According to r²SCAN+rVV10, Fm-3m ThO2(110) on Ia-3 La2O3(110) has a work of separation (WoS) of 2.49 J/m², a minimum interfacial distance of 2.30 Å and an interface dipole potential of 0.686 eV.
According to r²SCAN+rVV10 with HSE06 band edges, the MoSi2(001) [I4/mmm]/BaS(100) [Fm-3m] interface, coincidence cell 2 (remark: this method failed a lab check: a barrier's change between two metals on one substrate) has an n-type barrier height of 0.337 eV and a p-type barrier height of 2.73 eV.
According to r²SCAN with HSE06 band edges, Lu on top of BP(110) (remark: this method failed a lab check: a barrier's change between two contacts on one III–V crystal; this method failed a lab check: a barrier's change between two nitrides or other such compounds on Si or Ge) has an n-type barrier height of 1.25 eV and a p-type barrier height of 0.695 eV.
According to r²SCAN+rVV10 with HSE06 band edges, a WSi2(110) contact to single-layer PdSe2 (remark: the sheet didn't stay whole; this method failed a lab check: a barrier's change between two contacts, against spectra) has an n-type barrier height of 0.798 eV and a p-type barrier height of 1.45 eV.
At the r²SCAN+rVV10 with HSE06 band edges level, a GaS(0001) [P63/mmc]/MoTe2(0001) [P63/mmc] stack shows a valence-band offset (GaS minus MoTe2) of -0.976 eV and a conduction-band offset (GaS minus MoTe2) of 0.0927 eV.
At the r²SCAN+rVV10 with HSE06 band edges level, a SrO(100) [Fm-3m]/PbTiO3(100) [Pm-3m] stack shows a valence-band offset (SrO minus PbTiO3) of -0.308 eV and a conduction-band offset (SrO minus PbTiO3) of 1.76 eV.
At the r²SCAN+rVV10 level, MoO2(100) [P42/mnm] deposited on Pd(110) [Fm-3m], coincidence cell 3 shows a work of separation (WoS) of 1.47 J/m², a minimum interfacial distance of 2.01 Å and a V_CPD of 1.23 eV.
According to r²SCAN+rVV10 with HSE06 band edges, Pm-3m LaAlO3(110) on Pca21 Bi2MoO6(120) has a valence-band offset (LaAlO3 minus Bi2MoO6) of -0.345 eV and a conduction-band offset (LaAlO3 minus Bi2MoO6) of 1.48 eV.
At the r²SCAN+rVV10 with HSE06 band edges level, a SiO2(01-11) [P3221]/GaSb(110) [F-43m] stack shows a valence-band offset (SiO2 minus GaSb) of -4.31 eV and a conduction-band offset (SiO2 minus GaSb) of 2.94 eV.
At the r²SCAN+rVV10 with HSE06 band edges level, Fm-3m Pt(111) on P2/c MgWO4(110), fit 3 (remark: this method failed a lab check: a barrier's change between two metals on one substrate) shows an n-type barrier height of 1.67 eV and a p-type barrier height of 3.14 eV.
According to r²SCAN+rVV10 with HSE06 band edges, the Al(100) [Fm-3m]/CrN(100) [Fm-3m] interface (remark: this method failed a lab check: a barrier's change between two metals on one substrate) has an n-type barrier height of 0.631 eV and a p-type barrier height of 0.987 eV.
At the r²SCAN+rVV10 level, Sc6Ni3Bi4 (space group P-4m2) shows a calculated density of 7.83 g cm⁻³, an energy above the convex hull of competing phases of 100 meV atom⁻¹, a crystal binding energy relative to isolated atoms of 4.48 eV per atom and a density of states at the Fermi level of 0.35 per eV per atom.
According to HSE, rhombohedral In1 N3 O1 Sn2 (space group No. 166) has a calculated smallest direct band-gap energy E_g,dir of 1.42 eV and a calculated band gap including spin-orbit coupling of 1.42 eV.
At the r²SCAN+rVV10 level, MnGa(110) [P4/mmm] deposited on LaAlO3(100) [Pm-3m] shows a minimum interfacial distance of 2.05 Å and an interface dipole potential of 2.27 eV.
According to r²SCAN+rVV10, W(100) [Im-3m] deposited on NaF(100) [Fm-3m] (remark: this method failed a lab check: work of separation) has a work of separation (WoS) of 1.32 J/m².
According to r²SCAN+rVV10, TiN(001) on Ta2O5(111) (B-type pentoxide structure) has an equilibrium interfacial distance d_0 of 1.88 Å.